Calculated properties

Calculations on a free-standing (111) slab, 0.87 nm thick, of orthorhombic TiSi2 (space group #70) (a the shortest and c the longest lattice parameter, 14-atomic-layer film, Si-terminated top and bottom by a cut 0.28 Å above the next Si layer, N coverage of 4.4 atoms/nm² as an ordered layer on the top face) with PBEsol on rescaled r2SCAN geometries (remark: this method missed its lab check on elements' work functions) yield a work function (mean of the top and bottom faces) of 4.84 eV.